Computed values

Cu impurity at the (10-13) symmetric tilt boundary with [1-210] tilt axis in hexagonal close-packed Ru (on a Ru site at a distance of 2.3 Å from the grain boundary plane, 1 solute atom per 0.67 nm² of boundary) was studied in r2SCAN (remark: this method missed its lab check), where its E_seg relative to a substitutional site in bulk Ru (negative if bound) equals -0.23 eV.
W at the Ru/TiN coincidence phase boundary, (0001) plane of Ru against the Ti-terminated (111) plane of TiN (substituting at the Ru site of greatest compression, areal density one solute per 1.01 nm², 16:13 cell matching, rotation angle 13.9°, TiN in-plane strains of 0.3% and 0.3%) was studied in r2SCAN (remark: not checked against measurements; an idealized interface, with no sites tried inside the TiN), where its E_seg relative to a substitutional site in bulk Ru (negative if bound) equals 0.06 eV.